monoclinic RbAuBr$_4$ (rubidium tetrabromoaurate) [P2$_1$/c] by HSE06+D3 → net magnetic moment μ 0.00 μ_B/atom
Dy2ScS3 [I4/mmm] by DFT-PBEsol (remark: 4f moments left out) → net magnetic moment μ 0.00 μ_B/atom
Er2CoPa4O14 [No. 12] by r2SCAN+U (remark: 4f moments left out) → net magnetic moment μ 0.00 μ_B/atom
rhombohedral Ni$_3$O$_3$F [R$\bar{3}$m] by r2SCAN+U → net magnetic moment μ 0.14 μ_B/atom
hexagonal Ir$_4$Sc$_9$Ge [P6$_3$/mmc] by DFT-r2SCAN (remark: the magnetic order is undecided) → net magnetic moment μ 0.11 μ_B/atom
cubic ZnRu$_2$Ti [Fm$\bar{3}$m] by DFT-PBEsol → net magnetic moment μ 0.00 μ_B/atom
rhombohedral Ti$_2$ScMgO$_6$ [R3] by r2SCAN+rVV10 (remark: the magnetic order is undecided) → net magnetic moment μ 0.10 μ_B/atom
rhombohedral SnKP [R$\bar{3}$m] by HSEsol → net magnetic moment μ 0.00 μ_B/atom